* V2WCr2 (space group R-3m): GGA-PBEsol average volume per atom 13 Å^3/atom
* Rb3KI4 (space group Cmmm): r2SCAN-L average volume per atom 48 Å^3/atom
* CaFeCl5 (space group C2/c): GGA-PBEsol (remark: not the ground state) average volume per atom 25 Å^3/atom
* Al3Co4Ge (space group P4/mmm), at 10 GPa: GGA-PBEsol average volume per atom 11 Å^3/atom